Simulation summary

S vacancy with added 2 F near the interface of amorphous SiO2 on monolayer MoS2, 1L-MoS$_{2}$ side of interface 1, defect-interface separation 1.5 Å | HSE06+D3(BJ) (remark: one site in one model; the defect moves or rebonds away from this site; this method missed its lab check) | 95Mo isotropic hyperfine interaction at the main spin-bearing atom, charge state -1: 57.9 MHz